Calculated properties

formula & case & theory & unpaired-electron count n$_{unp}$ at a net charge of +2 & unpaired-electron count n$_{unp}$ at a net charge of +1 & unpaired-electron count n$_{unp}$ at a net charge of 0 \\
\hline
ilmenite-type CaSnO$_{3}$ & Ca self-interstitial & r²SCAN with HSE06 band edges & 0.00 & 1 & 0.00 \\